Calculated properties

With MS-PBEl, we obtain for Ba4AsTe2I (I4/mmm) an electron effective mass m* of 0.39 m_e.

Calculations on CsBe4P3 (P4/mmm) with TASK yield an electron effective mass m* of 0.29 m_e.

With r2SCAN, we obtain for ordered Cd0.125Zn0.875S0.625Se0.375 (P3m1) an electron effective mass m* of 0.17 m_e.

Calculations on ordered K0.5Na2.5H2F (Cm) with HSE06 yield an electron effective mass m* of 0.56 m_e.

Calculations on BeZn5S4Te2 (Cm) with r2SCAN yield an electron effective mass m* of 0.21 m_e.

With HSE06, we obtain for CaB2SiS6 (P1) an electron effective mass m* of 0.47 m_e.

Calculations on CsNa2BN2 (I4/mmm) with rev-vdW-DF2 yield an electron effective mass m* of 0.36 m_e.

Calculations on Ga3PAsSb (Imm2) with PBEsol (remark: doubtful: the gap is so narrow that the bands may be inverted) yield an electron effective mass m* of 0.03 m_e.